DFT results

| Compound | Case | Method | Remark | Oxygen-17 quadrupolar coupling C_Q [MHz] | Asymmetry parameter η of the electric field gradient tensor |
|---|---|---|---|---|---|
| low-density a-InGaZnO₄ (ρ = 5.53 g/cm³) | O atom (bonded to 2 In and 1 Ga; 3.36 Å from the defect) at an O vacancy holding two H (charge 0; as two H on metals; the missing O was bonded to 1 In and 2 Ga; nearest metals Ga at 1.6 Å, In at 2.2 Å, Ga at 2.5 Å, Zn at 2.9 Å and Ga at 3.6 Å) | DFT-r2SCAN | such values missed their lab check; a learned potential made the glass | 4.73 | 0.73 |